Computed values

c-elemental silicon, complex of the carbon interstitial and sulfur at a substitutional site, charge +1, spin 1/2, about Cs symmetry, nucleus: Si with 4 Si at 2.35 to 2.36 Å, 3.37 Å from the atom with the most spin, mean of 2 alike | PBEsol on HSE06 geometries (remark: another electronic state than HSE06's; the isotropic part lacks core polarization) | ²⁹Si isotropic hf coupling (A<sub>xx</sub> + A<sub>yy</sub> + A<sub>zz</sub>)/3: -4.54 MHz | anisotropic ²⁹Si hyperfine constant b (A∥ = a + 2b): -2.10 MHz